Calculated properties

compound	space group	case	method	remark	result
Zr5TaGe4	P4/m	Sb substituting for Ge, 1 in 12	OFR2	-	average DOS within approximately ±0.4 eV of the Fermi level 0.615 states/eV per atom
CaLa2Ag6	P6/mmm	-	r2SCAN	-	average DOS within approximately ±0.4 eV of the Fermi level 0.649 states/eV per atom
SrInClBr2	P21/m	neutral Cl vacancy, 30-atom cell	r2SCAN	doubtful: a label or description may not fit the structure that was computed	largest atomic spin magnetic moment 0.158 μB
rhombohedral Sc₄Au₃Ge	No. 166	-	r2SCAN	-	a 4.753 Å; lattice constant c 23.71 Å
triclinic Mg₂Pt₃Pd₈	No. 2	neutral platinum-on-palladium antisite defect (next to 2 Mg, 8 Pd and 2 Pt), 26-atom cell, μ_i = μ_i(pure element)	r²SCAN+SOC	doubtful: it includes the strain energy of another functional's geometry	formation energy E_f -0.03 eV
Na2CdSiSe4	I-4	(100) surface, 16.7 Å film	PBEsol	-	mean nearest-neighbor separation 2.463 Å; slab thickness between the outermost nuclei 16.08 Å; minimum interatomic distance 2.218 Å
MgYRh	Pnma	-	TM	doubtful: it includes the strain energy of another functional's geometry	ΔE_f -0.56 eV per atom
trigonal InSnSb	No. 156	lead dopant on an indium site, 1/9 substitution	r²SCAN+rVV10	doubtful: it includes the strain energy of another functional's geometry	ΔE_sub 0.28 eV
tetragonal Ta₂Ru₃Al	No. 123	(101) surface plane, 11.8 Å thick film	r2SCAN	-	surface energy σ 3.02 J m⁻²
rhombohedral Ag₃Al	No. 166	(11-20) surface plane, 4.3 Å thick film	LDA	doubtful: it includes the strain energy of another functional's geometry	surface energy σ 1.35 J m⁻²
hexagonal K₂HfH₆	No. 189	-	WC	-	calculated E_g 3.70 eV
tetragonal Mg₅Zn₄Al₄	No. 87	(101) surface plane, 7.6 Å thick film	LDA	-	vacuum work function 4.01 eV
ScCuSnSe2Te	Cmcm	(010) surface, 13.4 Å film	PBEsol	-	calculated E_g 0.00 eV
NbMo2C3	P-62c	-	RPA@r²SCAN	-	E_mix (ref. MoC and NbC, both P-6m2) 5.934 meV/atom
tetragonal Rh₃Pt₅	No. 139	-	r2SCAN	-	average DOS within approximately ±0.4 eV of the Fermi level 1.542 states/eV per atom
NiBi2F8	C2/m	sheet, 1 layer	rVV10	not the ground state	net magnetization 0.18 μ_B/atom
Nb5In	P4/mmm	(110) surface, 7.2 Å film	PET-OMAD-S (machine-learned potential)	-	surface energy σ 1.94 J m⁻²
HfNb6MoN8	Pmm2	Ta substituting for Nb (site 3 of 6), 1 in 12	PBEsol	-	average DOS within approximately ±0.4 eV of the Fermi level 0.274 states/eV per atom
rhombohedral Ti₄MoC₄N	No. 166	sulfur dopant on a nitrogen site, 1/4 substitution	r²SCAN+D3(BJ)-ATM	-	ΔE_sub 2.37 eV
cubic Co₄CuSe₈	No. 216	(001) surface plane, 4.9 Å thick film	MACE-MPA-0 (machine-learned potential)	-	surface energy σ 0.37 J m⁻²
tetragonal CaCu₂Sb₂O₄Se₂	No. 139	-	r²SCAN+D3(BJ)-ATM	-	average DOS within approximately ±0.4 eV of the Fermi level 0.343 states/eV per atom
monoclinic LaAs₂	No. 14	(001) surface plane, 15.2 Å thick film	LDA	-	surface energy σ 1.15 J m⁻²
SrN	C2/m	(001) surface, 6.6 Å film	PBEsol	-	average DOS within approximately ±0.2 eV of the Fermi level 0.749 states/eV per atom
rock-salt HfN	-	cobalt dopant on a hafnium site, 1/16 substitution	PET-OMat-S (machine-learned potential)	-	ΔE_sub 3.44 eV